ωB97M-V//r2SCAN+rVV10 gives the reaction Sn* + 2 BCl3(g) → [2 B in Sn's place, with 2 Cl adsorbed]* + SnCl4(g) at a top Sn atom (originally bonded to 5 O) on SnO2 (rutile, P4₂/mnm, clean (110) surface) (1.29 nm² cell) (remark: not checked against measurements; sensitive to the slab's thickness) a reaction energy of the conversion of -4.40 eV.

HSE06-D3(BJ)//r2SCAN+rVV10 gives the reaction Hf* + TaCl5(g) → [1 Ta in Hf's place, with 1 Cl adsorbed]* + HfCl4(g) at a top Hf atom (originally bonded to 5 O) on amorphous HfO2 at zero adsorbate coverage (1.19 nm² cell) (remark: not checked against measurements; one patch of a glass that a learned potential made) a reaction energy of the conversion of -1.29 eV.